Calculated properties

formula & space group & case & method & remark & result & experiment \\
\hline
GaAlN$_2$ & P3m1 & - & PET-OMat-S (machine-learned potential) & without LO-TO splitting & highest optical phonon frequency at Γ 687 cm⁻¹ & - \\
Au$_4$InSn & C2 & under biaxial strain of +1.6% in the (001) plane & PBE & - & near-Fermi-level density of states (DOS, window half-width ≈ 0.2 eV) 0.329 states/eV per atom & - \\
Ag$_2$CdGeSe$_4$ & Aem2 & - & r2SCAN & doubtful: it includes the strain energy of another functional's geometry & total energy with respect to the I$\bar{4}$-ordered phase 6.439 meV atom⁻¹ & - \\
TaMoN2 & P-6m2 & - & RPBE & - & calculated E$_{gap}$ 0.00 eV & - \\
MgO & Fm$\bar{3}$m & pressure: 4.5 GPa & PBE & - & harmonic mean of the directional hole effective masses 0.862 m₀ & - \\
In$_2$NAs & P$\bar{4}$m2 & - & PBEsol & - & average volume per atom 21.1 Å³/atom & - \\
rock-salt ZrC & Fm-3m & - & LDA & - & lattice parameter along the a axis 4.642 Å; calculated density 6.855 g/cm³; mean NN distance 2.321 Å & a = 4.68 Å (fcc, pyrolytic deposit), density 6.7 g/cm³ (theoretical density) \\
WTaSe$_3$Te & P3m1 & - & LDA & - & near-Fermi-level density of states (DOS, window half-width ≈ 0.2 eV) 0.469 states/eV per atom & - \\
AuFeV$_2$O$_7$ & C2 & - & PET-OMat-S (machine-learned potential) & - & frequency of the lowest Γ-point optical mode (negative values denote imaginary frequencies) 84.33 cm⁻¹ & - \\
Au$_4$CuAgSn$_6$ & P3m1 & uniaxial [0001] strain of +0.5% & PBEsol & - & calculated E$_{gap}$ 0.00 eV & - \\
BaAl$_2$HfO$_6$ & P4/mmm & - & PBE & - & lattice parameter along the a axis 3.780 Å; unit cell dimension c 7.538 Å; calculated density 7.181 g/cm³; mean NN distance 2.016 Å & - \\
MgCoAu & Amm2 & pressure: 5 GPa & SevenNet-0 (machine-learned potential) & doubtful: it relaxed to a cell whose proportions differ from the given one's by over 8% & average volume per atom 15.0 Å³/atom & - \\
Co2PdNi3 & P3m1 & - & PET-OMat-S (machine-learned potential) & - & frequency of the lowest Γ-point optical mode (negative values denote imaginary frequencies) 65.99 cm⁻¹ & - \\
SnGeSi$_4$N$_8$ & Pm & under biaxial strain of -2% in the (001) plane & GFN1-xTB (tight binding) & - & calculated smallest direct gap 1.875 eV & - \\
CdZn$_3$S$_2$Se$_2$ & R3m & ε$_{biax}$ = +2.4% in the (11$\bar{2}$0) plane, all other strains zero & MACE-MPA-0 (machine-learned potential) & - & E$_{strain}$ 10.67 meV atom⁻¹; half-trace of the in-plane stress tensor (compression negative) 2.871 GPa & - \\
GePb$_2$O$_6$ & C222 & - & PBE & - & average volume per atom 22.7 Å³/atom & - \\
Al$_2$MnNi & P4/mmm & - & PBE & - & calculated density 5.527 g/cm³; mean NN distance 2.526 Å; lattice parameter along the a axis 2.801 Å; unit cell dimension c 6.417 Å; Ni-site bond length averaged over the 12 nearest neighbours 2.602 Å & - \\
NaIrSi$_3$ & I4mm & - & SevenNet-0 (machine-learned potential) & doubtful: it relaxed to a cell whose proportions differ from the given one's by over 8% & average volume per atom 17.3 Å³/atom & - \\
HgZnS2 & P63mc & - & LDA & - & θ$_D$ from elastic constants 222.1 K & - \\
MgSc$_7$ & P$\bar{6}$m2 & ε$_{biax}$ = +2.4% in the (0001) plane, all other strains zero & LAK & - & near-Fermi-level density of states (DOS, window half-width ≈ 0.2 eV) 1.775 states/eV per atom & - \\
TiW$_2$NbO$_8$ & Pmmm & - & PBEsol & - & E$_f$ -2.36 eV per atom & - \\
Hf$_2$CSe$_2$ & I4/mmm & - & MACE-MPA-0 (machine-learned potential) & doubtful: it includes the strain energy of another functional's geometry & E$_f$ -0.79 eV per atom & - \\
ZrSnS$_4$ & - & 2D sheet, uniaxially strained in-plane by +2.4%, normal to a shortest lattice vector & HSE06@PBE & - & calculated E$_{gap}$ 1.12 eV & - \\
InNaSe & P4/mmm & - & LDA & - & near-Fermi-level density of states (DOS, window half-width ≈ 0.2 eV) 0.314 states/eV per atom; mean magnitude of the group velocity on the Fermi surface 7.252 10⁵ m/s; arithmetic mean of the Voigt and Reuss shear moduli 12.61 GPa; Young's modulus E in the Hill approximation 32.18 GPa; elastic stiffness constant C$_{11}$ 38.15 GPa; elastic stiffness constant C$_{12}$ 21.16 GPa & - \\
Mn$_5$Pt$_3$Ni$_2$ & P4/mmm & - & PET-OMat-S (machine-learned potential) & - & arithmetic mean of the Voigt and Reuss shear moduli 61.17 GPa; Young's modulus E in the Hill approximation 161.2 GPa; elastic stiffness constant C$_{11}$ 216.7 GPa; elastic stiffness constant C$_{12}$ 80.85 GPa; elastic stiffness constant C$_{13}$ 136.5 GPa; elastic stiffness constant C$_{33}$ 193.0 GPa & - \\
SnSiO$_4$ & Pc & under biaxial strain of +4.5% in the (001) plane & r2SCAN & - & d$_{max}$ from O to its first coordination shell 1.628 Å; strain along the (001) plane normal -2.100 % & - \\
Al$_3$As$_2$Sb & P3m1 & uniaxial [0001] strain of +0.75% & PET-MAD-S 1.6 (machine-learned potential) & - & E$_{strain}$ 0.484 meV atom⁻¹; uniaxial stress σ (positive in tension) 0.838 GPa & - \\
Ga$_4$Sb$_3$Bi & P$\bar{4}$3m & under biaxial strain of +2.4% in the (001) plane & PBE & - & average volume per atom 31.6 Å³/atom & - \\
LiSbOS & R3m & - & SevenNet-l3i5 (machine-learned potential) & - & E$_f$ -0.86 eV per atom & - \\
LaGa3 & Pm-3m & - & PBEsol & - & ν$_{VRH}$ 0.253; polycrystalline longitudinal elastic wave velocity v$_l$ 4.245 km/s; transverse acoustic velocity v$_T$ in polycrystalline form 2.440 km/s; θ$_D$ from elastic constants 291.5 K & - \\
Li$_7$TaO$_6$ & R3 & - & LDA & doubtful & electron band mass 2.32 m₀ & - \\
Na$_2$ZnO$_2$ & Ibam & - & PBEsol+D3(BJ) & - & calculated E$_{gap}$ 1.35 eV & - \\